r²SCAN ΔSCF on r²SCAN+rVV10 geometries run on Co(0001) (clean surface), surface Co atom (bonded to H and 9 Co; level with the adsorbate-free surface's top heavy atom; one of 2 alike) beside the adsorbed product of the step H2O → OH* + H* (H2O dissociates at a bond to H), adsorbed at an areal density of 1.19/nm² (remark: its calibration, in a metal, may not carry over; the product may have lower forms; about the mean of a spin-split line) finished: EB(Co 2p3/2) (EF = 0, calibrated to one experimental line) = 778.34 eV
r²SCAN on HSE06 geometries run on wurtzite GaN (space group P63mc), Fe on Ga's site next to Mg on Ga's site, charge -1, spin 5/2, about Cs symmetry, nucleus: Ga with 4 N at 1.94 to 1.95 Å, 3.19 Å from the atom with the most spin, mean of 2 alike finished: ⁶⁹Ga quadrupolar coupling constant CQ = 1.69 MHz, spin density integrated over the atom's Voronoi cell = 0.009 electrons
r2SCAN meta-GGA run on a-In–Ga–Zn–O with cation ratio In:Ga:Zn = 2:1:2, O atom (bonded to 2 In, 1 Ga and 1 Zn; 2.60 Å from the defect) at an O vacancy with one H 2.3 Å away (charge -1; as H on metal; the missing O was bonded to 2 In and 1 Zn; the metals nearest to the vacant site are In at 1.6 Å, In at 1.8 Å, Zn at 2.3 Å, Zn at 2.8 Å and Zn at 3.3 Å) (remark: not checked against measurements; a learned potential made the glass; metals trap two of the electrons, and in HSE06 such forms are almost never as stable as charge +1; without the cell's charged background, about 0.2 eV higher per unit of positive charge; with the core hole its sign may differ) finished: O 1s BE shift (initial state only) vs. mean O BE of the defect-free film = 0.30 eV, change in the atom's initial-state O 1s binding energy on introducing the defect = -0.03 eV
r²SCAN ΔSCF on r²SCAN+rVV10 geometries run on monoclinic HfO2(001) after fluorination, with 7.6 F atoms/nm² in bridge sites, O atom (bonded to C) of intact adsorbed CO2, adsorbed at an areal density of 0.95/nm² (remark: its lab check passed, but had no case like this; one of several forms of this termination; the surface is metastable, as it has a lower form) finished: initial-state O 1s chemical shift referenced to the substrate signal = 2.44 eV